Compound	Symmetry	System	Functional	Remark	Result
BaPtSn$_{3}$	I4mm	fixed BaPtGe$_{3}$ cell	DFT-r2SCAN	-	phonon-induced electrical resistivity parallel to the basal plane at 300 K 13.52 micro-ohm cm; phonon contribution to the c-axis resistivity at 300 K 18.00 micro-ohm cm; dimensionless electron–phonon coupling λ$_{el}$-ph 0.303; mean free path l$_{e}$ of conduction electrons at 300 K 13.36 nm
Ti2V3Ni	R-3m	-	DFT-PBEsol	without LO-TO splitting	highest phonon wavenumber at q = 0 (without LO–TO splitting) 378 cm-1
Hf$_{5}$Se	C2/m	-	r2SCAN+D3(BJ)-ATM	-	formation energy per atom -0.22 eV per atom
Sn$_{7}$Ge$_{6}$Si$_{3}$	Pm	-	SevenNet-l3i5 (machine-learned potential)	-	bulk modulus K 55 GPa
Sr$_{2}$Ca$_{2}$Mg$_{2}$Sb$_{2}$AsP	Cm	-	MACE-MPA-0 (machine-learned potential)	-	modulus of rigidity (Hill average) 23.43 GPa; VRH Young's modulus 58.29 GPa; highest zone-center phonon frequency of the computed cell 269.4 cm-1; energy relative to the composition-weighted average of Sr$_{2}$Ca$_{2}$Mg$_{2}$AsP$_{3}$ and Sr$_{2}$Ca$_{2}$Mg$_{2}$Sb$_{3}$As in their Cm forms 17.82 meV atom⁻¹; ν (Hill average) 0.244; v$_{L}$ (polycrystal) 4.278 km/s
Sn$_{3}$HgS$_{4}$	Cmmm	-	DFT-PBEsol	without LO-TO splitting	highest phonon wavenumber at q = 0 (without LO–TO splitting) 230 cm-1
NbRuPt$_{2}$	P4/mmm	-	PET-MAD-S 1.6 (machine-learned potential)	-	bulk modulus K 235 GPa
InAlS$_{2}$	C2	-	PBE0	-	calculated E$_{gap}$ 2.51 eV
Nb$_{2}$CN	P3m1	-	DFT-HSE06	-	formation energy per atom -0.38 eV per atom
WMo$_{2}$S$_{5}$Te	P3m1	-	GFN1-xTB (tight binding)	doubtful: it relaxed to a cell whose proportions differ from the given one's by over 8%	minimum optical phonon frequency ω$_{min}$ at the Γ point (imaginary modes negative) 21.10 cm-1
Ru$_{4}$Al$_{3}$Si	Pmmm	-	DFT-PBEsol	-	minimum optical phonon frequency ω$_{min}$ at the Γ point (imaginary modes negative) 113.5 cm-1; dimensionless electron–phonon coupling λ$_{el}$-ph 0.314; mean free path l$_{e}$ of conduction electrons at 300 K 9.942 nm
CsHgInBr6	P312	-	DFT-PBEsol	-	modulus of rigidity (Hill average) 4.04 GPa; VRH Young's modulus 11.00 GPa; elastic stiffness c11 23.59 GPa; elastic stiffness c12 13.78 GPa; elastic stiffness c13 9.58 GPa
Sc$_{4}$TiVNi$_{6}$	C2/m	under an applied pressure of 15 GPa	r2SCAN+rVV10	-	mean atomic volume 13.3 Å³/atom
Sc$_{2}$N	P6$_{3}$mc	-	PET-OMat-S (machine-learned potential)	-	minimum optical phonon frequency ω$_{min}$ at the Γ point (imaginary modes negative) 48.37 cm-1
Mg$_{3}$Zn$_{3}$Te$_{5}$Se	Cm	-	rVV10	-	minimum optical phonon frequency ω$_{min}$ at the Γ point (imaginary modes negative) 42.24 cm-1
CuInGa4Se8	P-42m	-	r2SCAN+rVV10	-	calculated E$_{gap}$ 0.73 eV
InAl$_{2}$GaAsP$_{3}$	Pm	-	DFT-r2SCAN	-	mean atomic volume 22.3 Å³/atom
HfAu$_{4}$Si	Cmmm	-	HSE03	-	calculated E$_{gap}$ 0.00 eV
CaRuPtSi$_{2}$	I$\bar{4}$m2	-	DFT-r2SCAN	-	mean atomic volume 16.9 Å³/atom
InGa$_{2}$Al$_{3}$As$_{6}$	P3m1	-	HISS+SOC	-	mean atomic volume 23.4 Å³/atom
HfZr$_{2}$TiN$_{4}$	Pmm2	-	MS2	-	DOS within ~0.2 eV of E$_{F}$ 0.289 states/eV per atom
RbMoTeO6	P312	-	DFT-r2SCAN	-	unit cell dimension a 5.330 Å; lattice constant c 6.180 Å; density 4.423 g/cc; ⟨d$_{NN}$⟩ 2.062 Å
HfCuSn	P6$_{3}$mc	-	PET-OMat-S (machine-learned potential)	-	formation energy per atom -0.26 eV per atom
Au2AgZn	Cmmm	-	DFT (LDA)	-	DOS within ~0.2 eV of E$_{F}$ 0.288 states/eV per atom; average band velocity magnitude at E$_{F}$ 9.549 10⁵ m/s
BeZn$_{3}$SeTe$_{3}$	Cm	-	DFT-r2SCAN	-	unit cell dimension a 15.40 Å; unit-cell parameter b 4.162 Å; lattice constant c 7.199 Å; density 5.413 g/cc; ⟨d$_{NN}$⟩ 2.475 Å; β (conventional cell) 117.5 °
Sr$_{6}$Bi$_{3}$IBr$_{2}$	C2/m	biaxially strained by +3% in the (001) plane	DFT-HSE06	-	mean atomic volume 40.6 Å³/atom
ScPtCoIn	F$\bar{4}$3m	-	DFT-PBEsol	-	net magnetization 0.26 μ_B/atom
Ag2PbO2	C2/c	+2.4% biaxial strain in the (010) plane, other dimensions held	DFT-HSE06	-	calculated E$_{gap}$ 2.48 eV
MnCoNi$_{4}$	Pmm2	under an applied pressure of 5 GPa	rVV10	-	net magnetization 1.09 μ_B/atom
ZrNbSb	I4/mmm	biaxially strained by -1% in the (100) plane	DFT-r2SCAN	-	lattice constant c 14.84 Å; density 8.030 g/cc; ⟨d$_{NN}$⟩ 2.908 Å; shortest center-to-vertex distance in the Sb coordination polyhedron 2.898 Å; maximum first-shell bond length around antimony 2.945 Å; (100) out-of-plane strain 1.491 %
ScCu$_{4}$In	F$\bar{4}$3m	-	BLYP	-	mean atomic volume 15.7 Å³/atom
FrSr2F5	I4/mmm	-	MS0	-	mean atomic volume 20.7 Å³/atom